| Formula | Symmetry | Case | Method | Remark | Result |
|---|---|---|---|---|---|
| InGaS3 | Cmc21 | interstitial S | r²SCAN+rVV10 with HSE06 band edges | - | PL FWHM (300 K, electron capture, initial charge +1) 0.35 eV |
| wurtzite InSb | P6_3mc | substitutional oxygen impurity at the antimony site | r²SCAN+rVV10 with HSE06 band edges | further charges may be stable | no. of unpaired electrons for defect charge 0 1; no. of unpaired electrons for defect charge -1 0.00 |
| delafossite AgAlO2 | R-3m | interstitial O | r²SCAN with HSE06 band edges | further charges may be stable | zero-phonon line for hole capture in charge state -1 2.28 eV; relaxation energy E_rel (hole capture, initial charge -1) 1.10 eV; E_em (radiative h⁺ capture, initial charge -1) 1.18 eV; PL band width W(300 K) for hole capture by the -1 state 0.58 eV |
| ordered Mg0.25Cd0.75Te | P-43m | substitutional fluorine impurity at the tellurium site | r²SCAN+rVV10 with HSE06 band edges | - | (+/-) defect level above the top of the valence band 1.35 eV; (+/-) defect level below the bottom of the conduction band 0.64 eV |